- Ti2N (dititanium nitride) [P42/mnm, #136], Ni impurity, rich limits set by the pure elements or spontaneous vacancies, ignoring other compounds: PBEsol on r2SCAN geometries (remark: the same calculation in r2SCAN missed its lab check) equilibrium Ea for Ti-vacancy-assisted diffusion from the ground-state site, Ti-rich 6.51 eV, activation energy for Ti-vacancy-mediated diffusion at equilibrium under N-rich conditions, referenced to the most stable site 3.72 eV